Simulation summary

Ca2La3Ge5 [Cmcm] / DFT-r2SCAN / mean atomic volume: 26.1 Å3/atom